CaFeN3 in Cmcm was studied in LAK, where its mean density of states in a window of roughly ±0.2 eV centred on EF equals 0.598 states/eV per atom.
Within r2SCAN+D3(BJ), BiAsS3 in R3m is found to have a formation energy per atom of -0.26 eV atom⁻¹.
TiSnS2Se2 in P-3m1 was studied in r2SCAN+rVV10, where its V/N equals 22.7 Å³/atom.
Cs4CdZnSn2 in C2/m (lattice parameters set to Rb4CdZnSn2 values) was studied in HSE06 hybrid DFT, where its computed E_gap equals 0.51 eV.
Within vdW-DF3-opt2, Tl2YBiS4 in P2/m is found to have a V/N of 26.4 Å³/atom.
Ca2HgO3 in Immm was studied in BLYP, where its V/N equals 15.0 Å³/atom.
Within HSE06 hybrid DFT, Pb3Sn3S2Se4 in P-3m1 is found to have a V/N of 27.8 Å³/atom.
Within r2SCAN+D4, CBr4N2S3 in Pna21 (at 3 GPa) is found to have an effective mass of electrons of 3.39 m₀.
Zr2O in P-3m1 was studied in mBEEF, where its mean density of states in a window of roughly ±0.2 eV centred on EF equals 0.266 states/eV per atom and its Fermi-surface average of vF equals 6.190 10⁵ m/s.
Within r2SCAN meta-GGA, TiNb2Mo3 in Cmmm (+0.75% equibiaxial strain in (010)) is found to have a mean density of states in a window of roughly ±0.2 eV centred on EF of 1.041 states/eV per atom, an E_strain of 0.757 meV atom⁻¹ and an average in-plane stress (tensile positive) of 1.170 GPa.
Within HSE06 hybrid DFT, a two-dimensional structure of WMoS3Se (+2% in-plane uniaxial strain perpendicular to the shortest lattice vector, other dimensions fixed) (remark: without LO-TO splitting) is found to have an ω_max(Γ) of 456 cm^-1.
Within r2SCAN+rVV10, Pt2Ni9Ge in I4/mmm (I4/mmm site ordering, fraction of unlike pairs = 56%) (remark: doubtful: it includes the strain energy of another functional's geometry) is found to have an energy difference ΔE with respect to the P4/mmm ordered configuration of 0.780 meV atom⁻¹.